First-principles data

compound  symmetry  system  method  remark  A_iso(³¹P) [MHz]  anisotropic part of the ³¹P hyperfine tensor, (A∥ − a_iso)/2 [MHz]
zinc-blende InP  F-43m  interstitial In, charge +2, spin 1/2, about Td symmetry, nucleus: P with 4 In at 2.52 to 2.57 Å, 4.96 Å from the atom with the most spin, mean of 12 alike  DD-PBE0 on HSE06 geometries  the isotropic part lacks core polarization  8.36  1.00
3C-gallium monophosphide  -  point defect V_P, charge -2, spin 1/2, about C2 symmetry, nucleus: P with 4 Ga at 2.36 to 2.39 Å, 6.39 Å from the atom with the most spin, mean of 2 alike  DD-PBE0 on HSE06 geometries  this charge is never the stable one; the isotropic part lacks core polarization  69.2  2.93
4H-SiC  P63mc  P on Si's site next to a vacancy of C, 4H polytype, charge +2, spin 1/2, on the quasi-cubic site of C and the quasi-cubic site of Si, about C3v symmetry, nucleus: P with 3 C at 1.81 Å, part of the defect and with the most spin  PBEsol on HSE06 geometries  the isotropic part lacks core polarization; in a test radical the isotropic part was over 25% off the all-electron value  907  124
quartz (silicon(IV) oxide)  P3221, no. 154  P_Si-V_Si complex, charge 0, spin 1/2, about C1 symmetry, nucleus: P with 4 O at 1.45 to 1.58 Å, part of the defect, 3.87 Å from the atom with the most spin  DD-PBE0 on HSE06 geometries  the isotropic part lacks core polarization  -0.09  0.55
β-trisilicon tetranitride  -  C_N-P_Si complex, charge -1, spin 1/2, on the N site with 3 Si at a mean 1.74 Å, about Cs symmetry, nucleus: P with 1 C at 1.71 Å and 3 N at 1.73 to 1.82 Å, part of the defect and with the most spin  DD-PBE0 on HSE06 geometries  this charge is never the stable one; the isotropic part lacks core polarization  2888  112